According to r²SCAN+rVV10, a (011) slab of Hg8Zn3NiTe12 (space group P1, no. 1) has a surface energy σ of 0.31 J/m2. At the r²SCAN level, CaNi5As2 (space group Immm, no. 71) shows a calculated density of 7.21 g cm⁻³, an E_hull (compound itself excluded from the hull) of 69 meV per atom, a cohesive energy (E_coh) of 4.30 eV per atom and a DOS at the Fermi level of 0.65 per eV per atom.